First-principles data

[r2SCAN] MnRh3As4 [Pm]: bulk modulus = 119 GPa
[r2SCAN] La2MgPd4Si3 [P-4m2]: bulk modulus = 115 GPa
[r2SCAN+rVV10] AgAuTe2Se2 [P2/c]: bulk modulus = 40 GPa
[r2SCAN] Ta4Nb5Rh [P4/mmm]: bulk modulus = 198 GPa
[r2SCAN] InGa3O6 [P-1]: bulk modulus = 165 GPa
[r2SCAN] Ta6CoAl2 [P-62m]: bulk modulus = 203 GPa
[r2SCAN] NaPd3H2 [Cmmm]: bulk modulus = 113 GPa
[r2SCAN] InSn3 [I4/mmm]: bulk modulus = 48 GPa
[r2SCAN+rVV10] Sr2ZnSb2 [Ibam]: bulk modulus = 42 GPa
[r2SCAN+rVV10] Rb3Y3PaSe8 [R-3m]: bulk modulus = 34 GPa
[r2SCAN] Ti4C2AsSe [P-6m2]: bulk modulus = 177 GPa
[r2SCAN+rVV10] C17H12Cl2N2O2Pb [P-1]: bulk modulus = 14 GPa
[r2SCAN+rVV10] C8H12Cl2CuN6 [P21/c]: bulk modulus = 16 GPa
[r2SCAN] Y5HfP6 [C2/m]: bulk modulus = 99 GPa
[r2SCAN+U] NiMn3(PO4)4 [Pm]: bulk modulus = 66 GPa
[r2SCAN] Ti4C2ON [R-3m]: bulk modulus = 257 GPa